First-principles data

Formula  Symmetry  Case  Functional  Remark  Result
Cu2AgPS4  #31  biaxially strained by +0.8% in the (001) plane  PBEsol+D3  -  strain energy E_s 1.081 meV per atom; mean in-plane stress (negative in compression) 1.231 GPa
Mo2TiSb  #40  -  PBEsol  -  bulk modulus B 207 GPa
CaBa3S4  #65  -  mBEEF  doubtful  effective mass of electrons 0.49 m0
SiTe2  #14  -  LDA  -  volume per atom 31.5 Å³ per atom
MgSrO2  #123  -  HSE06  -  formation energy per atom -2.39 eV atom⁻¹
YInSc2N4  #99  -  r2SCAN  -  effective mass of electrons 0.31 m0
SnBr2I2  C2/c  at 4.5 GPa  revPBE0  -  computed E_g 3.23 eV
Zn4HgSe2Te3  #160  uniaxial [11-20] strain of +2.4%, laterally clamped  Stillinger-Weber (force field)  without LO-TO splitting  maximum zone-center phonon frequency (no LO-TO splitting) 306 cm⁻¹
ScPd5As  P4/mmm  -  PBEsol+DMFT  -  maximum long-time d-shell magnetic moment in the paramagnetic phase 0.013 μB; maximum instantaneous local moment of a d shell 0.715 μB; quasiparticle mass enhancement factor m*/m_b 1.021
Au2InSb  #6  uniaxial [010] strain of +1.5%, laterally clamped  vdW-DF3-opt1  -  density of states N(E) averaged over approximately E_F ± 0.2 eV 0.407 states/eV per atom; average v_F 8.905 10⁵ m/s
PbSn3Cs4Sb4  #156  biaxially strained by -0.8% in the (10-10) plane  r²SCANh  -  computed smallest valence-to-conduction band gap at the same k-point 0.627 eV
ZnInAlS4  I-4  -  PBEsol  -  lowest ω_opt(Γ) (< 0 if imaginary) 88.77 cm⁻¹; average high-frequency dielectric constant 5.842; long-wavelength index of refraction (isotropic average) 2.417; birefringence Δn (n_e − n_o) -0.013